Calculated properties

Compound & Space group & Case & Method & Remark & Result \\
\hline
the reaction CH3CHO* → CH3CO* + H* on Co/Si-terminated CoSi2(110) & - & - & rev-vdW-DF2 & this method missed its lab check & activation energy (E_a) relative to the adsorbed reactant state 0.76 eV; energy of the activated complex relative to the reactant in the gas phase -0.97 eV \\
hexagonal gallium nitride & P6_3mc, No. 186 & wurtzite structure, in shear on (11-20) along [0001], other stresses relaxed & r2SCAN & past the first instability in r2SCAN & energy increase ΔE relative to the unsheared crystal at 35% shear strain 393.3 meV atom⁻¹; energy increase ΔE relative to the unsheared crystal at 36.8% shear strain 428.2 meV atom⁻¹; energy increase ΔE relative to the unsheared crystal at 38.5% shear strain 460.4 meV atom⁻¹; energy increase ΔE relative to the unsheared crystal at 39.4% shear strain 475.9 meV atom⁻¹ \\